| Compound | Space group | Case | Method | Remark | Result |
|---|---|---|---|---|---|
| alpha-quartz silica | P3_221, no. 154 | platinum in an interstitial position, charge -1, spin 1/2, about C1 symmetry, nucleus: Si with 4 O at 1.66 to 1.86 Å and 1 Pt at 2.20 Å, 2.2 Å from the atom with the most spin | HSE06 | this charge is never the stable one | N↑ − N↓ in the atom's Voronoi cell 0.056 electrons; s-projected spin magnetization within the atom's PAW sphere 0.010 electrons; p contribution to the site's PAW-sphere spin magnetisation 0.014 electrons; d-orbital spin population in the atom's PAW sphere 0.005 electrons |
| 4H-silicon carbide | - | silicon-on-carbon antisite adjacent to hydrogen in an interstitial position, 4H polytype, charge 0, spin 1/2, on the hexagonal site of C, about Cs symmetry, nucleus: Si with 4 C at 1.87 to 1.89 Å, 6.48 Å from the atom with the most spin | DD-PBE0 on HSE06 geometries | this charge is never the stable one | N↑ − N↓ in the atom's Voronoi cell 0.013 electrons |